## ordered Rb₀.₂₅Li₀.₇₅ZnF₃ in Im3̄
r²SCAN results
volume: 11 Å³ per atom

## C2H10N12O in P-1
r²SCAN+rVV10 shifted to the HSE06 gap results
refractive index at 589 nm (at 28° from a): 1.55
refractive index at 589 nm (at 26° from b): 1.88
refractive index at 589 nm (at 12° from c): 1.92

## ordered Pt₃In₀.₇₅Ga₀.₂₅ in P4/mmm
r²SCAN results
formation energy: -0.4 eV per atom

## chromium(VI) oxide in P2₁/c
r²SCAN+rVV10 results
shear modulus: 7.0 GPa
Young's modulus: 17.7 GPa
Poisson ratio: 0.26
density: 2.91 g/cm³
hydrostatic bulk modulus: 11.6 GPa
universal anisotropy index: 0.88
experiment: CrO3 (orthorhombic, Ama2): density = 2.82 g/cm³ (X-ray)

## Ba5Ru2O9Cl2 in P63/mmc
r²SCAN results
gap slope with pressure: -11.8 meV/GPa
calculated gap slope with log volume: 0.67 eV
calculated least direct gap slope with log volume: 0.64 eV
log moment slope with log volume: 0.12
hydrostatic bulk modulus: 56.4 GPa

## GdMoO₄Br in P1̄
r²SCAN results
bulk over shear modulus: 2.60
longitudinal sound speed: 3.98 km/s
transverse sound speed: 2.01 km/s
mean sound speed: 2.25 km/s
Debye temperature: 255 K
minimum lattice thermal conductivity: 0.64 W/(m K)

## Ta₂RhPt in Cmmm
r²SCAN results
mean Bader basin volume (Ta): 13.6 Å³
mean Bader basin volume (Rh): 17.1 Å³
mean Bader basin volume (Pt): 19.1 Å³

## VCoP in Pnma
r²SCAN results
bulk modulus: 214 GPa